* aqueous-phase reaction of SiH$_3$–OSiH$_3$ (HSQ cluster model) with HF plus H$_3$O⁺ that breaks the Si–O bond, 3 further explicit waters, etchant at 1 mol/L, its parts already together, associative path: r2SCAN-D4/SMD//B3LYP-D4 (remark: this method missed its lab check; the change with temperature is unreliable) log10(k$_{Eyring}$/s⁻¹) per bond at 80 °C with 1 mol/L pre-associated etchant 3.5
* tetragonal TlPt$_5$P (P4/mmm, no. 123), r2SCAN structure: HSE06 hybrid DFT ρ₀λ product along a (constant mean free path approximation) 36.0 ×10⁻¹⁶ Ω m², (ρ₀λ)_c, constant mean free path 22.8 ×10⁻¹⁶ Ω m², ρ$_{0λ}$ from the directionally averaged conductivity in the constant-mean-free-path approximation 30.2 ×10⁻¹⁶ Ω m²
* clean ruthenium (0001) surface, reaction Ru(tmm)(CO)3 → Ru(tmm)(CO)2* + CO* (Ru(tmm)(CO)3 = tricarbonyl(trimethylenemethane)ruthenium) at a full inhibitor layer of pentanenitrile (bound by BuCN → C5H8N* + ½ H2; 2.5 per nm²), less one molecule per cell,, 1.57 nm² cell, gas at 10 Pa: transition-state theory on r2SCAN+rVV10 (remark: not checked against measurements; a higher saddle may lie on the way; an unconfirmed saddle; the inhibitors move aside, over an unknown barrier; the product can fall back, so it assumes a further step that takes 1 s; with estimated vibrations) log10 of the net turnover frequency in s⁻¹ at 150 °C, neglecting competing reactions 0.3, log10 of the net turnover frequency in s⁻¹ at 250 °C, neglecting competing reactions 0.2, log10 of the net turnover frequency in s⁻¹ at 350 °C, neglecting competing reactions 0.2
* gaseous Ta(NtBu)(NEt2)3, name: (tert-butylimido)tris(diethylamido)tantalum (TBTDET): ωB97M-V//ωB97X-D3(BJ) (remark: not checked against measurements) vertical ionization potential 7.31 eV, AIE 6.90 eV
* a-Al$_2$O$_3$ (7.2 OH/nm²), surface O atom (bonded to 2 Al; 2.2 Å below the adsorbate-free surface's top heavy atom) beside reacted CF2 (turned into CH2F2O (with H2O from the slab, with no bond to the surface)), coverage 0.90 per nm²: r2SCAN on r2SCAN+rVV10 geometries (remark: one small patch, and a learned potential made the glass; the surface is metastable, as it has a lower form; other products may be lower) O Bader charge (ground state) -1.62 e, Bader charge of O with the core hole (hole charge included) -0.90 e
* amorphous SiO2 with 4.1 OH per nm², etch step (*O)3Si(OH) + HF(g) → (*O)3SiF + H2O(g) (HF replacing OH, with a neighbouring group of the surface as the proton's relay), at a site where one Si atom starts bonded to O at 1.60, O at 1.63, O at 1.64, O at 1.64 Å, 1.45 nm² cell: transition-state theory on ωB97M-V//r2SCAN+rVV10 (remark: r2SCAN+rVV10 missed its lab check on barriers; one patch of a glass that a learned potential made; one site of one small amorphous model; the surface is metastable, as it has a lower form) log10 r (r in s⁻¹ per free site) from the gas phase at 1 Torr, 25 °C -15.2, log10 r (r in s⁻¹ per free site) from the gas phase at 1 Torr, 250 °C -8.0, log10 r (r in s⁻¹ per free site) from the gas phase at 1 Torr, 600 °C -4.3, common logarithm of the elementary-step rate constant in s⁻¹ at 25 °C, referenced to the adsorbed state -13.5, common logarithm of the elementary-step rate constant in s⁻¹ at 250 °C, referenced to the adsorbed state -2.7, common logarithm of the elementary-step rate constant in s⁻¹ at 600 °C, referenced to the adsorbed state 3.1
* O_N at the 180° (10$\bar{1}$0) domain wall in wurtzite AlN, the zigzag inversion boundary IDB*, at +2% biaxial strain across the polar axis, charge +1, one defect per 93 Å² of wall: r2SCAN on r2SCAN+rVV10 geometries (remark: not checked against measurements; uncorrected for its images' field, which can attract the wall) defect–domain-wall binding energy (positive = attractive) 0.116 eV, absolute energy difference between the two domains 0.000 eV
* CO2 adsorbed on Co(0001): rev-vdW-DF2 (remark: this method missed its lab check on binding energies) harmonic ΔG$_{ads}$ at 200 °C, 10 Pa 0.79 eV, harmonic ΔG$_{ads}$ at 300 °C, 10 Pa 0.97 eV, harmonic ΔG$_{ads}$ at 400 °C, 10 Pa 1.16 eV
* cubic InP (indium monophosphide) (F$\bar{4}$3m, no. 216), decohesion at a (110) layer of interstitial hydrogen atoms, 4.05 H per nm² or 1 per primitive cell of the plane, neutral cell, cut between atomic planes 2.09 Å apart, with In and P outermost on both sides: r2SCAN meta-GGA tensile stress across the cleavage plane when rigidly opened by 2.2 Å 1.70 GPa
* gaseous POBr2, name: dibromooxophosphorus: binary-encounter-Bethe (BEB) theory on Hartree-Fock orbitals with an ωB97M-V threshold (remark: not checked against measurements) σ$_{max}$ (total electron-impact ionization) 11.1 Å², electron impact energy at maximum σ$_{ion}$ 72 eV
* gaseous Si(iPr)Cl2⁺, singlet, cation of: dichloro(isopropyl)silicon: ωB97X-D3(BJ) Hirshfeld charge of the silicon atom 0.62 e, iPr group charge (Hirshfeld) 0.22 e, Hirshfeld charge per Cl atom 0.08 e
* isolated slab with 8 metal-atom layers built from bulk P21/c ZrO$_2$ in the ($\bar{1}$11) orientation, with 4 × (O replaced by 2 F) on each face per 44 Å² cell: LDA on r2SCAN+rVV10 geometries (remark: not checked against measurements) γ$_{surf}$ (mean of both faces, relative to the crystal and free HF and H2O at 0 K) -1.27 J/m^2, E$_{form}$ referenced to monoclinic P21/c bulk and free molecular HF and H$_2$O at 0 K -219.2 meV per cation, ΔE$_{rxn}$ per O exchanged for 2 F (clean-slab reference, HF consumed, H$_2$O formed, negative if favored) -1.772 eV, magnitude of the vacuum-level offset between the two faces 0.00 eV
* gas-phase reaction Nb((CH3)3CN)(N(CH3)2)3 → Nb((CH3)3CN)(CH3NCH2)(N(CH3)2) + HN(CH3)2: transition-state theory on ωB97M(2)//PBE0-D3(BJ) with Lindemann falloff (remark: the same calculation in ωB97M-V missed its lab check on main-group rates; the saddle lies below the separated products) upper-limit log10 k (k in s⁻¹) at 300 °C with 100 Pa of N$_2$ as bath gas -2.3
* Si(nPr)Cl3 adsorbed on amorphous HfO2 with 6.7 OH per nm², coverage 0.84 per nm², intact: rev-vdW-DF2//r2SCAN+rVV10 (remark: not checked against measurements; one small patch, and a learned potential made the glass; at best metastable, as a reacted form is lower in r2SCAN+rVV10) energy of adsorption, negative when adsorption is favorable -0.81 eV
* gas-phase dissociative ionization e⁻ + GaMe3(OH2) → GaMe3⁺ + H2O + 2 e⁻: B2GP-PLYP-D3(BJ)//ωB97X-D3(BJ) (remark: not checked against measurements) thermochemical reaction threshold ΔE(0 K) 8.90 eV
* Si-doped InGaZnO$_4$ (R3m, 11.1% of Zn sites substituted, 1.4×10²¹ cm⁻³), crystal with Ga and Zn in separate layers, periodic array of neutral dopants, at the undoped r2SCAN lattice, no spin-orbit coupling: r2SCAN meta-GGA (remark: not checked against measurements) Fermi velocity relative to that of the undoped band, corrected for supercell zone folding 0.99, spectral weight retained by the unfolded band at E$_F$ 95 %, projection of the band onto Si atoms at the Fermi surface 0.5 %, projected weight of the undoped band on the atom to be replaced, at the Fermi surface 1.1 %